Computed values

[LAK on r2SCAN geometries] amorphous indium gallium oxide with an atomic In:Ga ratio of 1:2, O atom (bonded to 3 Ga; 3.21 Å from the defect) at an O vacancy (charge +2; the missing O was bonded to 2 In and 1 Ga; nearest metals Ga at 2.1 Å, In at 2.2 Å, In at 2.4 Å, Ga at 2.9 Å and Ga at 3.4 Å) (remark: such values missed their lab check; a learned potential made the glass): C_Q(¹⁷O) = 5.58 MHz